DFT results

DFT-r2SCAN predicts that the (010) surface plane of K<sub>4</sub>HfCS<sub>6</sub> (Imm2, No. 44) (5.7 Å thick film) has a theoretical electronic band gap of 2.19 eV.
DFT (LDA) gives Ga<sub>3</sub>AsP<sub>2</sub>O<sub>12</sub> (C2, No. 5) a theoretical electronic band gap of 3.83 eV.